Simulation summary

## Sr2MgCl6 (C2/m)
PET-OMat-S (machine-learned potential) results
formation energy per atom: -2.39 eV atom⁻¹

## C4Te6 (P2_1/c)
HSE06+D3(BJ) results
calculated E_gap: 0.91 eV

## Sc2S2Se (Immm)
HSE06 results
unit cell dimension a: 3.758 Å
unit-cell edge length b: 5.109 Å
c: 11.89 Å
ρ: 3.390 g/cm3
average nearest-neighbor distance: 2.586 Å
minimum first-shell distance around Se: 2.698 Å

## Hf2NbSe3Te3 (P3m1), biaxially strained by +2% in the (0001) plane, cell otherwise fixed
HSE06 results
calculated E_gap: 0.00 eV

## corundum-type Mg4Ta2O9 (P-3c1), (11-20) biaxial strain, ε = -2%
HSEsol results
calculated Eg^dir: 5.672 eV

## Sn3Si4C2Ge5 (R3m)
r2SCAN results
near-Fermi-level density of states (DOS, window half-width ≈ 0.4 eV): 0.146 states/eV per atom

## Ga8P4As3Sb (P3m1)
GFN1-xTB (tight binding) results
volume per atom: 23.8 Å³/atom

## Sn5Pb3Si2 (Imm2)
PBEsol results
formation energy per atom: 0.22 eV atom⁻¹

## BeSc2SiN4 (I-42m)
r2SCAN results
electron effective mass: 0.51 m_e

## CsKGe2As2 (P3m1)
PET-OMat-S+D3(BJ) (machine-learned potential) results
formation energy per atom: -0.30 eV atom⁻¹

## CaZrO3 (Amm2)
vdW-DF results
mh* (harmonic average over directions): 1.624 m_e

## Sr2AlNbO6 (P4/mmm), P4/mmm-ordered, unlike-pair fraction 33%
vdW-DF2 results
calculated E_gap: 0.62 eV

## Al6P2AsSb3 (P3m1)
PBEsol results
elastic stiffness c33: 134.0 GPa
elastic stiffness c44: 26.08 GPa
ν (Hill average): 0.281
theoretical Vickers hardness (Hv, empirical model): 4.975 GPa
aggregate compressional wave velocity VP: 5.431 km s⁻¹
polycrystalline transverse sound velocity: 2.999 km s⁻¹

## InGeP (P63mc)
OFR2 results
formation energy per atom: 0.05 eV atom⁻¹

## Sn3C2 (I-4m2)
SevenNet-0 (machine-learned potential) results
volume per atom: 19.2 Å³/atom

## Kr (Fm-3m), at 3 GPa
LDA results
calculated Eg^dir: 6.892 eV
observed: Kr (solid, Fm-3m) at ambient pressure: band gap = 11.61 eV

## RuAlCo (Pmm2)
r2SCAN results
remark: not the ground state
reflectance at 589 nm: 61.33 %
n(589 nm): 3.885
optical constant k at λ = 589 nm: 4.040
n(193 nm): 1.578
optical constant k at λ = 193 nm: 2.040

## CoPd5 (R32), external pressure of 6 GPa
MEAM (force field) results
volume per atom: 13.6 Å³/atom

## orthorhombic SrSnO3 (Pnma), +1.8% shear, axes [001] and [010]
PBEsol results
mh* (harmonic average over directions): 1.901 m_e
E_strained − E_unstrained: 1.119 meV/atom
shear stress: 1.432 GPa

## Hf5C4S (R-3m)
HSE06 results
near-Fermi-level density of states (DOS, window half-width ≈ 0.2 eV): 0.357 states/eV per atom

## NbRu2Ni3Al4 (P4mm)
LDA results
near-Fermi-level density of states (DOS, window half-width ≈ 0.2 eV): 0.572 states/eV per atom

## Pd5Ag2Te (I4mm)
HISS results
calculated E_gap: 0.00 eV

## Rb2InBiI6 (Fm-3m)
r2SCAN results
formation energy per atom: -1.13 eV atom⁻¹

## C6H7NO3 (P2_1/m)
MACE-MPA-0+D3(BJ) (machine-learned potential) results
formation energy per atom: -0.40 eV atom⁻¹